Calculated properties

crystal & space group & functional & result \\
\hline
Ag$_{2}$AuSiTe$_{4}$ & #121 & r2SCAN+rVV10 & states at the Fermi level per eV per atom of its element (Ag 4d) 0.26; states at the Fermi level per eV per atom of its element (Au 5d) 0.45; states at the Fermi level per eV per atom of its element (Si 3p) 0.054; states at the Fermi level per eV per atom of its element (Te 5s) 0.006; states at the Fermi level per eV per atom of its element (Te 5p) 0.95 \\
K3Ag2PbCl9 & P-3m1 & r2SCAN+rVV10 & states at the Fermi level per eV per atom of its element (Ag 4d) 0.86; states at the Fermi level per eV per atom of its element (Pb 6s) 0.19; states at the Fermi level per eV per atom of its element (Pb 6p) 0.075; states at the Fermi level per eV per atom of its element (Cl 3p) 0.32 \\
Ca$_{2}$Rh$_{4}$PdSb$_{3}$ & #115 & r2SCAN meta-GGA & states at the Fermi level per eV per atom of its element (Ca 3d) 0.33; states at the Fermi level per eV per atom of its element (Rh 4d) 0.77; states at the Fermi level per eV per atom of its element (Pd 4d) 0.82; states at the Fermi level per eV per atom of its element (Sb 5s) 0.046; states at the Fermi level per eV per atom of its element (Sb 5p) 0.48 \\
Sr$_{4}$Fe$_{3}$IrSi$_{4}$ & #6 & r2SCAN+rVV10 & states at the Fermi level per eV per atom of its element (Sr 4d) 0.36; states at the Fermi level per eV per atom of its element (Fe 3d) 0.62; states at the Fermi level per eV per atom of its element (Ir 5d) 0.30; states at the Fermi level per eV per atom of its element (Si 3p) 0.18 \\
Ba$_{2}$ScSb$_{2}$ & #72 & r2SCAN+rVV10 & states at the Fermi level per eV per atom of its element (Ba 5d) 0.29; states at the Fermi level per eV per atom of its element (Sc 3d) 0.72; states at the Fermi level per eV per atom of its element (Sb 5s) 0.003; states at the Fermi level per eV per atom of its element (Sb 5p) 0.023 \\
CaAu$_{10}$Ga$_{2}$ & #69 & r2SCAN meta-GGA & states at the Fermi level per eV per atom of its element (Ca 3d) 0.20; states at the Fermi level per eV per atom of its element (Au 5d) 0.076; states at the Fermi level per eV per atom of its element (Ga 4s) 0.11; states at the Fermi level per eV per atom of its element (Ga 4p) 0.32 \\
Co$_{3}$Zn$_{5}$ & #65 & r2SCAN meta-GGA & states at the Fermi level per eV per atom of its element (Co 3d) 0.37; states at the Fermi level per eV per atom of its element (Zn 3d) 0.008 \\
Na$_{14}$LiBa$_{14}$N$_{6}$ & #225 & r2SCAN meta-GGA & states at the Fermi level per eV per atom of its element (Ba 5d) 0.41; states at the Fermi level per eV per atom of its element (N 2p) 0.12 \\
Ni$_{8}$RhPt$_{2}$ & #12 & r2SCAN meta-GGA & states at the Fermi level per eV per atom of its element (Ni 3d) 1.18; states at the Fermi level per eV per atom of its element (Rh 4d) 0.84; states at the Fermi level per eV per atom of its element (Pt 5d) 0.50 \\
Sr$_{3}$Ag$_{9}$Zn$_{2}$ & #71 & r2SCAN meta-GGA & states at the Fermi level per eV per atom of its element (Sr 4d) 0.50; states at the Fermi level per eV per atom of its element (Ag 4d) 0.030; states at the Fermi level per eV per atom of its element (Zn 3d) 0.005 \\
YRh4Al3 & R-3m & r2SCAN meta-GGA & states at the Fermi level per eV per atom of its element (Y 4d) 0.23; states at the Fermi level per eV per atom of its element (Rh 4d) 0.24; states at the Fermi level per eV per atom of its element (Al 3p) 0.18 \\
Mg5CuAg6 & Immm & r2SCAN meta-GGA & states at the Fermi level per eV per atom of its element (Cu 3d) 0.079; states at the Fermi level per eV per atom of its element (Ag 4d) 0.029 \\
La$_{2}$CuN$_{2}$ & #139 & r2SCAN meta-GGA & states at the Fermi level per eV per atom of its element (La 5d) 0.46; states at the Fermi level per eV per atom of its element (La 4f) 0.081; states at the Fermi level per eV per atom of its element (Cu 3d) 0.061; states at the Fermi level per eV per atom of its element (N 2p) 0.067 \\
LaSnOTe$_{2}$ & #129 & r2SCAN+rVV10 & states at the Fermi level per eV per atom of its element (Te 5p) 0.27 \\
La5ZnGe2 & I4/mcm & r2SCAN meta-GGA & states at the Fermi level per eV per atom of its element (La 5d) 0.95; states at the Fermi level per eV per atom of its element (La 4f) 0.083; states at the Fermi level per eV per atom of its element (Zn 3d) 0.015; states at the Fermi level per eV per atom of its element (Ge 4s) 0.013; states at the Fermi level per eV per atom of its element (Ge 4p) 0.16 \\
La$_{2}$RhPt & #11 & r2SCAN meta-GGA & states at the Fermi level per eV per atom of its element (La 5d) 0.64; states at the Fermi level per eV per atom of its element (La 4f) 0.061; states at the Fermi level per eV per atom of its element (Rh 4d) 0.16; states at the Fermi level per eV per atom of its element (Pt 5d) 0.092 \\
V$_{3}$Cr$_{2}$Mn & #123 & r2SCAN meta-GGA & states at the Fermi level per eV per atom of its element (V 3d) 0.74; states at the Fermi level per eV per atom of its element (Cr 3d) 0.48; states at the Fermi level per eV per atom of its element (Mn 3d) 0.39 \\
α-tetragonal B & - & r2SCAN meta-GGA & states at the Fermi level per eV per atom of its element (B 2p) 0.26 \\
CaAg$_{3}$In$_{2}$ & #63 & r2SCAN meta-GGA & states at the Fermi level per eV per atom of its element (Ca 3d) 0.55; states at the Fermi level per eV per atom of its element (Ag 4d) 0.060; states at the Fermi level per eV per atom of its element (In 5s) 0.075; states at the Fermi level per eV per atom of its element (In 5p) 0.66 \\
hollandite KIr$_{4}$O$_{8}$ & #87 & r2SCAN meta-GGA & states at the Fermi level per eV per atom of its element (Ir 5d) 0.61; states at the Fermi level per eV per atom of its element (O 2p) 0.18 \\
Ti$_{4}$RhIn$_{3}$ & #123 & r2SCAN meta-GGA & states at the Fermi level per eV per atom of its element (Ti 3d) 1.29; states at the Fermi level per eV per atom of its element (Rh 4d) 0.40; states at the Fermi level per eV per atom of its element (In 5s) 0.022; states at the Fermi level per eV per atom of its element (In 5p) 0.11 \\
Y$_{2}$MgSn & #123 & r2SCAN meta-GGA & states at the Fermi level per eV per atom of its element (Y 4d) 0.83; states at the Fermi level per eV per atom of its element (Sn 5s) 0.015; states at the Fermi level per eV per atom of its element (Sn 5p) 0.19 \\
SmIrIn & #189 & r2SCAN meta-GGA & states at the Fermi level per eV per atom of its element (Sm 5d) 0.69; states at the Fermi level per eV per atom of its element (Ir 5d) 0.53; states at the Fermi level per eV per atom of its element (In 5s) 0.049; states at the Fermi level per eV per atom of its element (In 5p) 0.65 \\
Ta$_{5}$Mn$_{4}$P$_{4}$ & #87 & r2SCAN meta-GGA & states at the Fermi level per eV per atom of its element (Ta 5d) 0.51; states at the Fermi level per eV per atom of its element (Mn 3d) 0.77; states at the Fermi level per eV per atom of its element (P 3p) 0.074 \\
Hf$_{4}$GeN$_{2}$ & #63 & r2SCAN meta-GGA & states at the Fermi level per eV per atom of its element (Hf 5d) 0.54; states at the Fermi level per eV per atom of its element (Ge 4s) 0.011; states at the Fermi level per eV per atom of its element (Ge 4p) 0.083; states at the Fermi level per eV per atom of its element (N 2p) 0.082 \\
TiVC$_{2}$ & #166 & r2SCAN meta-GGA & states at the Fermi level per eV per atom of its element (Ti 3d) 0.30; states at the Fermi level per eV per atom of its element (V 3d) 0.95; states at the Fermi level per eV per atom of its element (C 2p) 0.15 \\
La$_{2}$Mn$_{3}$Si$_{5}$ & #2 & r2SCAN meta-GGA & states at the Fermi level per eV per atom of its element (La 5d) 0.52; states at the Fermi level per eV per atom of its element (La 4f) 0.084; states at the Fermi level per eV per atom of its element (Mn 3d) 0.74; states at the Fermi level per eV per atom of its element (Si 3p) 0.19 \\
La5Y5Sc2 & C2/m & r2SCAN meta-GGA & states at the Fermi level per eV per atom of its element (La 5d) 1.01; states at the Fermi level per eV per atom of its element (La 4f) 0.11; states at the Fermi level per eV per atom of its element (Y 4d) 0.86; states at the Fermi level per eV per atom of its element (Sc 3d) 0.84 \\
Y$_{6}$IrS$_{4}$ & #63 & r2SCAN meta-GGA & states at the Fermi level per eV per atom of its element (Y 4d) 0.55; states at the Fermi level per eV per atom of its element (Ir 5d) 0.31; states at the Fermi level per eV per atom of its element (S 3p) 0.062 \\
Zr$_{3}$Cu$_{2}$Al$_{4}$ & #12 & r2SCAN meta-GGA & states at the Fermi level per eV per atom of its element (Zr 4d) 0.91; states at the Fermi level per eV per atom of its element (Cu 3d) 0.15; states at the Fermi level per eV per atom of its element (Al 3p) 0.19 \\
Cr$_{3}$Ni$_{12}$Zn & #123 & r2SCAN meta-GGA & states at the Fermi level per eV per atom of its element (Cr 3d) 1.08; states at the Fermi level per eV per atom of its element (Ni 3d) 0.92; states at the Fermi level per eV per atom of its element (Zn 3d) 0.011 \\
PdV$_{2}$S$_{5}$ & #12 & r2SCAN meta-GGA & states at the Fermi level per eV per atom of its element (Pd 4d) 0.15; states at the Fermi level per eV per atom of its element (V 3d) 0.45; states at the Fermi level per eV per atom of its element (S 3p) 0.080 \\